Cs2CuBSe3 in C2/c / GGA-PBE / calculated density 3.47 g/cm3 / energy above the lowest-energy combination of other phases 52 meV/atom / cohesive energy 3.39 eV/atom
Ca2PF in Pmmn / r²SCAN / calculated density 2.55 g/cm3 / energy above the lowest-energy combination of other phases 23 meV/atom / cohesive energy 4.52 eV/atom
Ba3Mn(CN)3 in P63/m / GGA-PBE / calculated density 4.27 g/cm3 / energy above the lowest-energy combination of other phases 21 meV/atom / cohesive energy 5.39 eV/atom / DOS at the Fermi level 0.18 per eV per atom
MnCrTe2I in Pnma / r²SCAN+rVV10 / calculated density 5.86 g/cm3 / energy above the lowest-energy combination of other phases 35 meV/atom / cohesive energy 3.29 eV/atom
Zr4GeSb2 in I4/mcm / GGA-PBE / calculated density 7.06 g/cm3 / energy above the lowest-energy combination of other phases 106 meV/atom / cohesive energy 5.53 eV/atom / DOS at the Fermi level 0.87 per eV per atom
Rb2CuTaSe4 in Fddd / GGA-PBE / calculated density 4.64 g/cm3 / energy above the lowest-energy combination of other phases 8 meV/atom / cohesive energy 3.93 eV/atom
BaCd2Sb2 in I4/mmm / HSEsol / calculated density 6.72 g/cm3
ScFe3B2 in P6/mmm / r²SCAN / calculated density 6.07 g/cm3 / cohesive energy 5.36 eV/atom / DOS at the Fermi level 0.44 per eV per atom